Computed values

According to r2SCAN+rVV10, an unsupported (111) nanosheet comprising 5 cationic layers of orthorhombic Pca21-Hf$_{0.5}$Zr$_{0.5}$O$_{2}$ (polar axis along c, alternating Hf and Zr planes, 2 H$_{2}$O adsorbed per 45 Å² surface cell on each side) (remark: this method missed its lab check; includes the effect of the field from its faces' net charge) has a ΔE$_{ads}$ per H$_{2}$O vs. the bare slab (exothermic if negative) of -1.525 eV.